First-principles data

HISS predicts that the (112̄0) face of KPPb in P6₃mc (6.2 Å slab) has an electron affinity (EA) of 2.97 eV.
PBEsol+D3(BJ) gives the (001) face of F₆SnSr in Fm3̄m (8.7 Å slab) an electron affinity (EA) of 4.11 eV.
HSE06 predicts that a 2D sheet of Mn₂S₆Ti in C2/m (1L) (remark: doubtful: this k-mesh is coarse for a metal) has an electron affinity (EA) of 5.30 eV.
optB86b-vdW gives the (110) surface of Ba2SeTe in P4/mmm (6.8 Å film) an electron affinity (EA) of 2.49 eV.
r²SCAN gives the (100) face of melilite-type Ba₂CuGe₂O₇ (12.7 Å slab) an electron affinity (EA) of 3.78 eV.
vdW-DF-cx gives the (11-20) surface of GaAl4AsSb4 in R3m (6.4 Å film) an electron affinity (EA) of 4.91 eV.
HSE06 predicts that a sulfur-on-chlorine substitution (SCl) in a sheet of AlCl₆In (1 out of 24) (remark: doubtful) has an electron affinity (EA) of 5.92 eV.
HSE06 gives the (001) face of Mg₃MoN₄ in C2/m (12.1 Å slab) an electron affinity (EA) of 1.70 eV.